{"formula": "HgN2", "sg": "C2/m, No. 12", "xc": "DFT (r2SCAN)", "hole mass (harmonic mean over directions) [m_e]": 0.503}
{"formula": "C8H7BrO2", "sg": "P-1, No. 2", "xc": "DFT (LDA)", "remark": "doubtful", "hole mass (harmonic mean over directions) [m_e]": 3.310}
{"formula": "Cs4RbLiO2Se", "sg": "P4/mmm", "xc": "DFT-PBEsol", "remark": "doubtful", "hole mass (harmonic mean over directions) [m_e]": 1.509}
{"formula": "CsH", "sg": "Pm-3m", "case": "+1% biaxial strain in the (111) plane", "xc": "WC", "hole mass (harmonic mean over directions) [m_e]": 0.413}